DFT results

| Crystal | Space group | Case | Functional | Remark | Result |
|---|---|---|---|---|---|
| aqueous oxidation of the Si-Si bond of SiF-Si across the dimer of a nine-atom cage cut from Si(100) and capped with H (a cluster model of silicon) by HO2⁻ | - | 3 further explicit waters, etchant at 1 mol/L, multistep oxidation | ωB97M-V/C-PCM//B3LYP-D4 | this method missed its lab check; the change with temperature is unreliable | log10 of the Eyring rate per bond in s⁻¹ (80 °C, 1 mol/L of etchant) 3.7 |
| sinoite (disilicon dinitride oxide) | - | point defect Al_Si, in its lowest form at each charge | HSE06 | the supercell may bias an open shell's anisotropy; not checked against measurements | transition level above the valence band top at a hydrostatic volume change of -1.5% (0/-1) 0.792 eV; transition level above the valence band top at a hydrostatic volume change of +1.5% (0/-1) 0.737 eV; transition level above the valence band top at -2% biaxial strain in the (001) plane (0/-1) 0.891 eV; transition level above the valence band top at +2% biaxial strain in the (001) plane (0/-1) 0.706 eV; transition level above the valence band top at -1% strain under uniaxial stress along [100] (0/-1) 0.783 eV; transition level above the valence band top at +1% strain under uniaxial stress along [100] (0/-1) 0.740 eV |
| gas-phase reaction Ni(CH2CHCH2)2 → Ni + CH2CHCH2CH2CHCH2 | - | - | r2SCAN+rVV10//PBE0-D3(BJ) | not checked against measurements; a ground state's spin is unsure | reaction enthalpy at 298 K 361.7 kJ/mol |
| GeH2F + Cl channel of gas-phase GeH2FCl dissociation | - | - | CCSD(T)//ωB97X-D3(BJ) | not checked against measurements | bond dissociation energy at 0 K 4.21 eV |
| cubic Sc2O3 | Ia-3 | interstitial H, charge +1, C1 symmetry, local vibrational mode: the highest of 3, mainly a stretch of O-H | PBEsol at r2SCAN's lattice | rough, as the stretch pulls hard on its neighbours | harmonic wavenumber 2767 cm-1 |
| clean (111) surface of aluminum | - | C atom (bonded to H and 2 C) of intact adsorbed acetylacetone (enol), coverage 0.91 per nm² | PBEsol ΔSCF on r2SCAN+rVV10 geometries | not checked against measurements | core-level C 1s binding-energy shift (relative to C bonded to H and 2 C in gaseous Hacac, after adding the adsorbate-free surface's work function) -1.93 eV |
| amorphous indium gallium zinc oxide with an atomic ratio of In:Ga:Zn = 1:1:2 | - | O atom (bonded to 2 In and 1 Zn; 3.71 Å from the defect) at interstitial H (charge -1; as H on metal; nearest metals Ga at 1.6 Å, Zn at 2.1 Å, Ga at 2.6 Å, Zn at 2.7 Å and Ga at 3.1 Å) | r2SCAN | not checked against measurements; a learned potential made the glass; usually not the lowest form at this charge; without the cell's charged background, about 0.2 eV higher per unit of positive charge; with the core hole its sign may differ | initial-state O 1s binding-energy shift (relative to its element's mean in the defect-free film) -0.58 eV; initial-state O 1s binding-energy shift (relative to the same atom without the defect) -0.09 eV |
| near-surface diffusion of C deeper into Al/Sc-terminated Al3Sc(111) | - | 1.1 C atoms/nm², from its most stable site up to 2.15 Å deep to that 2.15 to 4.3 Å deep | rev-vdW-DF2 + harmonic transition-state theory | not checked against measurements | log10 of the rate constant in s⁻¹ (200 °C) -7.9; log10 of the rate constant in s⁻¹ (300 °C) -4.2; log10 of the rate constant in s⁻¹ (400 °C) -1.6 |
| low-density a-InGaZnO4 model with ρ = 5.53 g·cm⁻³ | - | In atom (neighbours O at 2.08, 2.09, 2.12, 2.14 and 2.19 Å; nearest metal Zn at 3.08 Å; 6.31 Å from the defect) at an O vacancy (charge +1; the missing O was bonded to 1 Ga and 2 Zn; nearest metals Ga at 1.8 Å, Zn at 1.9 Å, Zn at 2.2 Å, Zn at 3.2 Å and Zn at 3.5 Å) | HSE06 on r2SCAN geometries | a learned potential made the glass; this form is never the stable one in HSE06 | net s spin on the atom (in its PAW sphere) 0.003 electrons; net p spin on the atom (in its PAW sphere) 0.003 electrons; net d spin on the atom (in its PAW sphere) 0.001 electrons |
| Lu2Pt | Pnma | r2SCAN structure, axes b < a < c | LAK + Boltzmann transport with a constant relaxation time | the same calculation in r2SCAN missed its lab check on Hall coefficients for a constant mean free path; a component's sign depends on the scattering that is assumed; so anisotropic that a polycrystal's value can lie far from the mean | ordinary weak-field Hall coefficient at 295 K (negative if electron-like) (field along a) -2.87 ×10⁻¹⁰ m³/C; ordinary weak-field Hall coefficient at 295 K (negative if electron-like) (field along b) 4.69 ×10⁻¹⁰ m³/C; ordinary weak-field Hall coefficient at 295 K (negative if electron-like) (field along c) 0.103 ×10⁻¹⁰ m³/C; ordinary weak-field Hall coefficient at 295 K (negative if electron-like) (averaged over directions) 0.641 ×10⁻¹⁰ m³/C |
| amorphous In-Ga oxide (In:Ga = 1:5) | - | metal with a share of the trapped electrons at an O vacancy holding one H (charge -1; with two electrons trapped on metals) | HSE06 ΔSCF on r2SCAN geometries | not checked against measurements; a learned potential made the glass; some sites include a lasting rearrangement of the glass; most sites are probably less stable than at charge +1 | scatter (1σ) of the core-level Ga 2p binding-energy shift (over 7 sites where that is Ga) 0.17 eV |
| ruthenium (Ru) | Fm-3m | Ag_Ru at the (111) CTB | r2SCAN | not checked against measurements; the reference site may not be converged | segregation energy (on the site nearest the fault plane, negative if bound) 0.343 eV; segregation energy (on the lowest site near the fault, negative if bound) -0.092 eV |
| WSe2/MoSe2/WSe2 trilayer with AbA BcB AbA stacking (bottom to top) | - | sites lettered from the bottom, anions in capitals, strained to a common lattice | HSE06-D3(BJ) on r2SCAN+rVV10 geometries | not checked against measurements | electrostatic potential step (vacuum above minus below) 0.0 mV; out-of-plane 2D polarization (positive upward) 0.000 pC/m |
| amorphous indium gallium zinc oxide with an atomic ratio of In:Ga:Zn = 1:1:4 | - | O atom (bonded to 1 In, 1 Ga and 1 Zn; 2.98 Å from the defect) at an O vacancy holding one H (charge -1; as H on metal; the missing O was bonded to 1 Ga and 2 Zn; nearest metals Ga at 1.9 Å, Zn at 2.0 Å, Zn at 2.5 Å, Zn at 3.5 Å and Zn at 3.6 Å) | HSE06 on r2SCAN geometries | such values missed their lab check; a learned potential made the glass; metals trap two of the electrons, and in HSE06 such forms are almost never as stable as charge +1; includes a lasting rearrangement of the glass | quadrupole coupling C_Q of ¹⁷O -4.27 MHz |
| B- and P-doped silica glass with B:P:Si = 3:2:14 (simulated as Si28B6P4O75) | - | one Ar atom, at one cell's lowest site, centred 3.01 Å from the nearest atom of the undisturbed glass, closest contact Ar to O 3.09 Å | PBE0-D3(BJ) on r2SCAN+rVV10 geometries | not checked against measurements; the glass is a bond-switching model | solution energy (from the free gas, negative if bound) -0.18 eV |
| amorphous indium gallium zinc oxide with an atomic ratio of In:Ga:Zn = 3:1:1 | - | O atom (bonded to 2 In and 1 Ga; 3.01 Å from the defect) at interstitial H (charge -1; as a hydroxyl; nearest metals In at 2.4 Å, In at 2.5 Å, In at 2.9 Å, Ga at 2.9 Å and Ga at 3.3 Å) | r2SCAN | not checked against measurements; a learned potential made the glass; metals trap two of the electrons, and in HSE06 such forms are almost never as stable as charge +1; without the cell's charged background, about 0.2 eV higher per unit of positive charge; with the core hole its sign may differ | initial-state O 1s binding-energy shift (relative to its element's mean in the defect-free film) 0.09 eV; initial-state O 1s binding-energy shift (relative to the same atom without the defect) 0.05 eV |